Ni12SrB6 (R-3m), Au_Ni (3-fold site), 4.17% Au; DFT (r2SCAN); electronic density of states near the Fermi level (within about 0.4 eV): 0.476 states/eV per atom
distrontium copper trioxide (Sr2CuO3) (Immm), Al_Cu, 1 in 5; DFT-PBEsol (remark: doubtful: the average over energy may be far from the value at the Fermi level itself, and can even change the other way); electronic density of states near the Fermi level (within about 0.4 eV): 0.142 states/eV per atom
CuNb2O6 (P-1); MACE-MPA-0 (machine-learned potential) (remark: not the ground state; without LO-TO splitting); highest phonon wavenumber at q = 0 (without LO–TO splitting): 813 1/cm
Heusler MnFe2Al (Fm-3m), Pt substituting for Al, 25% Pt; HISS (remark: not the ground state); electronic density of states near the Fermi level (within about 0.4 eV): 0.382 states/eV per atom; spin polarization near EF: -34.91 %; cell spin magnetic moment: 41.56 Bohr magnetons; largest local spin magnetic moment μ_spin: 4.245 Bohr magnetons
RuCaBN (P4/nmm), C_N, 1 in 8; HSE03; electronic density of states near the Fermi level (within about 0.4 eV): 0.434 states/eV per atom
Ni2Fe, thin film exposing the (001) face, about 9 Å thick, with Mn for the outermost Fe; hybrid DFT (HSE06); electronic density of states near the Fermi level (within about 0.2 eV): 0.211 states/eV per atom; spin polarization near EF: -4.62 %; largest local spin magnetic moment μ_spin: 4.203 Bohr magnetons
silver astatide (AgAt) (F-43m), (110) surface, 14.1 Å film; DFT (r2SCAN); average nearest-neighbour interatomic distance: 2.895 Å; geometric slab thickness excluding atomic radii: 11.57 Å; minimum atomic pair distance r_min: 2.863 Å
ZnAgPd2 (Fm-3m), Pt_Pd, 1 in 16; optB88-vdW (remark: doubtful: it includes the strain energy of another functional's geometry); energy of substitution: 0.16 eV
BaMg2AuAg (I4mm), (100) surface, 6.7 Å film; DFT (r2SCAN); workfunction: 3.23 eV
Ca6GeO8 (Fm-3m), neutral V_O (5-fold site), 30-atom cell; r²SCAN+D3(BJ); theoretical largest spacing between adjacent energy levels near the Fermi level: 2.530 eV; theoretical energy gap between occupied and unoccupied states: 2.530 eV
Mo2NbHf3N6 (R3), W_Nb, 1 in 4; DFT (r2SCAN); electronic density of states near the Fermi level (within about 0.4 eV): 0.252 states/eV per atom
Ni2PdFeB2 (Fmm2); DFT (r2SCAN); electronic density of states near the Fermi level (within about 0.4 eV): 0.645 states/eV per atom; spin polarization near EF: -35.33 %; largest local spin magnetic moment μ_spin: 2.747 Bohr magnetons
Al6Cu3Rh (11-20) (P3m1), 8.3 Å film; hybrid DFT (HSE06) (remark: doubtful: it includes the strain energy of another functional's geometry); surface formation energy: 1.37 J/m^2
ordered Hf0.6Ti0.4C (Immm), neutral V_C (site 3 of 3), 30-atom cell; DFT-PBEsol; electronic density of states near the Fermi level (within about 0.4 eV): 0.197 states/eV per atom
Rb4OBr2 (100) (I4/mmm), 13.5 Å film; hybrid DFT (HSE06); average nearest-neighbour interatomic distance: 2.934 Å; geometric slab thickness excluding atomic radii: 11.60 Å; minimum atomic pair distance r_min: 2.629 Å
Sc6C2Bi3 (101) (I4/mmm), 13.0 Å film; DFT-PBEsol; workfunction: 3.31 eV